| Crystal | Symmetry | Case | measured | Theory | Remark | Result |
|---|---|---|---|---|---|---|
| Ca2AgO3 | C2/c | - | - | r2SCAN | - | V/N 13.5 Å³ per atom |
| Ca6CBi2 | P-3m1 | - | - | r2SCAN | - | ΔE_f -0.58 eV/atom |
| Ba2RuH6 | Fm-3m | gap: G0W0, wavelength: 193, period: 100, width: 30, height: 150 | - | Meep, on r2SCAN with the gap of G₀W₀@r2SCAN | - | wire grid polarizer contrast ratio at 193 nm 36.6 dB; WGP transmission T (λ = 193 nm) 24 % |
| rhombohedral YOF | R-3m | - | - | HSE06 | - | lattice thermal conductivity along the most conductive direction at 300 K from the Boltzmann transport equation with HSE06 7.04 W m⁻¹ K⁻¹ |
| Al2B5 | C2/m | - | - | r2SCAN | - | magnetic moment per atom 0.00 μ_B/atom |
| MoO(PO4) | Cc | - | - | r2SCAN+U | - | phonon mean free path at 50% cumulative lattice thermal conductivity at 300 K (BTE, r2SCAN+U) 29.1 nm; Γ_4ph/Γ_total of heat-carrying phonons at 300 K (r2SCAN+U, BTE) 18.5 % |
| Zn3Si4H4Br6 | P-3m1 | - | - | r2SCAN+rVV10 with independent particles and HSE06's gap | - | variation of the optical absorption onset with polarisation 1.23 eV; independent-particle electronic dielectric constant 4.68; photovoltaic efficiency limit for an absorber thickness of 500 nm 1.8 %; α(589 nm) 0.00 per μm |
| PbTi3O7 (1 0 0) surface | P21/m | - | - | r2SCAN | - | VBM depth below vacuum 5.74 eV |
| scheelite-type LuVO4 | I41/a | - | LuVO4 (zircon type, I41/amd): density 6.23 g/cm³ | r2SCAN | - | density 7.09 g/cm³; energy relative to the most stable decomposition products 21 meV/atom; E_coh 6.62 eV/atom |
| CsPrMgS3 | Cmcm | - | - | r2SCAN+rVV10 | 4f moments left out | magnetic moment per atom 0.00 μ_B/atom |
| β-NaN3 | - | - | formation enthalpy 21.25 kJ/mol (298 K) | r2SCAN | - | ΔE_f -0.13 eV/atom |
| TaC | P63/mmc | - | TaC (B1, Fm-3m): shear modulus 220 GPa (300 K); TaC (Fm-3m): Young's modulus 550 GPa | r2SCAN | - | G 228 GPa; Young's modulus E 559 GPa |
| MgMnB4 | Pbam | - | - | HSE06 | - | theoretical energy gap 0.36 eV |
| ScMo2C2H | P-3m1 | (01-13) surface | - | r2SCAN | - | specific surface energy 2.12 J/m² |
| SrCaSn | F-43m | - | - | r2SCAN | - | G 19 GPa; Young's modulus E 47 GPa |
| TiTaRu4AlSi | P4/mmm | temperature: 300, mass of: Ta, mass: 145.0 | - | Boltzmann equation in r2SCAN, with Ta's mass set to 145 | without scattering by electrons | κ_l,b (300 K, BTE, r2SCAN, mass substitution on one element) 18.29 W m⁻¹ K⁻¹; r²SCAN Boltzmann transport lattice thermal conductivity κ_lat along c at 300 K with an artificial mass for one element 17.97 W m⁻¹ K⁻¹ |
| columbite-type MgV2O6 | Pbcn | temperature: 300 | - | HSE06 | - | lattice thermal conductivity along the most conductive direction at 300 K from the Boltzmann transport equation with HSE06 5.26 W m⁻¹ K⁻¹; mean lattice contribution to the thermal conductivity at 300 K with all elements monoisotopic (Boltzmann equation, HSE06) 3.79 W m⁻¹ K⁻¹; fractional four-phonon scattering rate Γ_4/Γ_tot of heat-carrying phonons at 300 K from the HSE06 Boltzmann transport equation (BTE) 6.8 %; phonon mean-free-path at a normalised accumulated thermal conductivity of 0.5 at 300 K (Peierls–Boltzmann equation, HSE06) 11.0 nm; κ_lat (a axis, 300 K, HSE06 BTE) 3.14 W m⁻¹ K⁻¹; b-axis lattice thermal conductivity at 300 K (HSE06, phonon BTE) 2.84 W m⁻¹ K⁻¹ |
| SiS2F12 | R-3 | - | - | BSE on r2SCAN | - | sulfur K-edge XANES linear dichroic signal 2.19 Mb; Bethe-Salpeter exciton binding energy E_b of the first S 1s absorption peak 7.4 eV |
| Tl2La2GeSiO8 | P21 | temperature: 300 | - | r2SCAN | - | κ_L,c(300 K) from DFT (r2SCAN) + phonon BTE 1.48 W m⁻¹ K⁻¹ |
| AgCu2VSe4 | P-42m | - | - | HSE06 | - | theoretical direct band gap 1.94 eV; theoretical band gap with SOC 1.59 eV |
| Li2CaAs | R3m | - | - | r2SCAN | - | maximum local moment m_max 0.10 μB; net magnetization 0.00 T |
| YScSiO5 | C2/c | - | - | first-order quasi-harmonic phonons in HSE06 (with r2SCAN's k-mesh correction) | - | V(300 K) from first-order QHA with HSE06 12.55 Å³ per atom; proportion of the positive thermal expansion contribution cancelled by negative-Grüneisen phonons at 300 K in HSE06 7 % |
| LaTa3O6 | P6322 | temperature: 300 | - | Boltzmann equation in r2SCAN | - | average lattice thermal conductivity at 300 K from the Boltzmann transport equation with r2SCAN 26.42 W m⁻¹ K⁻¹; lowest directional κ_L at 300 K (r2SCAN) 7.98 W m⁻¹ K⁻¹; κ_L,max/κ_L,min (r2SCAN, 300 K) 4.5; mode-averaged phonon linewidth normalized by frequency at 300 K with the r2SCAN meta-GGA 0.5 %; r2SCAN BTE coherent share of κ_lat at 300 K 1.25 % |
| BaPd2Al2 | I4/mmm | - | - | r2SCAN | - | ΔE_f -0.67 eV/atom |